Calculated properties

Calculations on a neutral Br vacancy (V_Br) (11-fold site) in BaBr₂ (P31m) (27-site supercell) with HSE06 yield a computed widest band gap in the vicinity of the Fermi level of 4.074 eV, a computed E_gap (HOMO-LUMO) of 0.489 eV, a net spin magnetic moment per cell of 1 μB and a maximum site-projected spin moment of 0.015 μB.

Calculations on a (1 1 0)-oriented Nb₈Ni surface (I4/mmm) (film 13.5 angstroms in thickness) with r2SCAN yield an E_vac − EF of 4.65 eV.

With SevenNet-0 (machine-learned potential), we obtain for Ag4CuIn3 (P3m1) a V/N of 20.0 A^3/atom.

Calculations on MgInAl (P4/nmm) with PBEsol yield a V/N of 20.9 A^3/atom.

With r2SCAN+rVV10, we obtain for O-site S (S_O) (next to 1 P) in serrabrancaite (H₂MnPO₅) (1 in every 20 substituted) (remark: not the ground state; doubtful: it includes the strain energy of another functional's geometry) an energy of substitution of 3.34 eV.

Calculations on Hf₂Ti₄SiGeO₁₆ (Immm) with LDA+U yield a harmonic average of the effective mass of holes over crystal directions of 1.931 m_0.

Calculations on a (1 0 0)-oriented Cs₂VF₄ surface (I4/mmm) (film 4.2 angstroms in thickness) with PBEsol (remark: not the ground state) yield a total magnetic moment per atom of 0.43 μB/atom.

Calculations on Ta-site W (W_Ta) (3-fold site) in Ta₄AlC₃ MAX phase (with 3.12% tungsten) with r2SCAN yield a lattice parameter a of 3.125 angstrom, a lattice parameter c of 24.12 angstrom, a ⟨d⟩ from the doped site to its 3 NNs of 2.129 angstrom and a ΔV/V (per-atom volumes) of -0.252 %.

Calculations on Sr₄N₂BrI (R3̄m) with HSE06 yield a computed widest band gap in the vicinity of the Fermi level of 2.805 eV and a computed E_gap (HOMO-LUMO) of 2.805 eV.

With r2SCAN, we obtain for Hg substituting for Cd (site 7 of 7) in Cd7Se5Te2 (R3m) (1 in 21) a lattice parameter a of 4.425 angstrom, a lattice parameter c of 75.84 angstrom, a ⟨d⟩ from the doped site to its 4 NNs of 2.741 angstrom and a ΔV/V (per-atom volumes) of 0.116 %.

With r2SCAN, we obtain for O-site Se (Se_O) in SrCu₂O₂ (I4₁/amd) (1 in every 20 substituted) an energy of substitution of 2.40 eV.

Calculations on a neutral Nb vacancy (V_Nb) (site 2 of 3) in Nb₃Mo₄ (R3m) (28-site supercell) with HSE06 yield a density of states within about 0.4 eV of the Fermi energy of 0.570 states/eV per atom.

Calculations on C substituting for P in AgCu2PS4 (Pmn21) (25% C) with r2SCAN+D3(BJ)-ATM yield a computed widest band gap in the vicinity of the Fermi level of 1.690 eV and a computed E_gap (HOMO-LUMO) of 0.000 eV.

With PET-MAD-S 1.6 (machine-learned potential), we obtain for CdGaAsS (R3m) a formation energy of -0.62 eV per atom.

Calculations on a nanosheet of ZrS₂Br₂ with HSE06 yield a CBM depth below vacuum of 4.31 eV.

With LDA, we obtain for RbNaLiAsCl₆ (R3) (remark: doubtful) a harmonic average of the effective mass of holes over crystal directions of 4.687 m_0.